Calculated properties

Calculations on the point defect V_P (q = 0) in trigonal In3NPAs (space group P3m1) (cell size N_atoms = 24) with DFT-LDA yield a density of states within about 0.4 eV of the Fermi level of 0.223 states/eV per atom.
Calculations on the point defect N_C in tetragonal hafnium carbide (space group I4/mmm) ((001)-oriented, in-plane biaxial strain of +0.5%, 1 of 16 sites doped) with DFT (PBEsol) yield a density of states within about 0.4 eV of the Fermi level of 0.146 states/eV per atom.